Calculated properties

the transition state of the gas-phase addition RuO4 + H2 → RuH(O)3(OH), singlet path by ωB97X-D3(BJ) → imaginary frequency magnitude 2150 cm^-1, length of the additional Ru-H bond between the two reactants 1.90 angstrom, Mayer bond index of the additional Ru–H bond joining the two reactants 0.20, net Hirshfeld charge on the first reactant moiety -0.01 e
the reaction N(CH3)2* → CH3NCH2* + H* on Si-terminated C49-TiSi2(021) (axes a < c < b) by optB88-vdW//rev-vdW-DF2 (remark: the same calculation in rev-vdW-DF2 missed its lab check) → activation energy from the adsorbed reactant 1.43 eV
gas-phase oxidative addition MoCp(CO)(NO) + HI → MoHCpI(CO)(NO) by ωB97X-D3(BJ) → I···H distance for the cleaved bond in the product 4.15 angstrom, MBO of the broken I–H bond in the product 0.00, r_Mo–I (new bond, product geometry) 2.75 angstrom, Mo-I Mayer BO (bond formed, product) 1.00, r_Mo–H (new bond, product geometry) 1.68 angstrom, Mo-H Mayer BO (bond formed, product) 0.77
perovskite SrTiO3 with 1 Ba for Sr in 4 formula units, (110) film clamped to the lattice of SrRuO3, space group Pmm2, pseudocubic axes a ≤ b by LDA (remark: not checked against measurements; functionals give different space groups; for one orientation of the dopants; the cell is polar, so this may be a frozen ferroelectric's response; omits the quantum motion that keeps real SrTiO3 non-polar; includes local shifts around the defects) → polarization estimated from nominal ionic charges 8.4 μC/cm2